Calculated properties

According to DFT-HSE06, H in an interstitial position in rutile TiO2 (charge 0, spin 1/2, about C1 symmetry, nucleus: Ti with 6 O at 1.91 to 2.00 Å, 3.5 Å from the atom with the most spin) (remark: not checked against measurements; the sign means little, as η is near 1) has a quadrupole coupling eQVzz/h of ⁴⁷Ti of -13.0 MHz and a field-gradient asymmetry η of 0.96.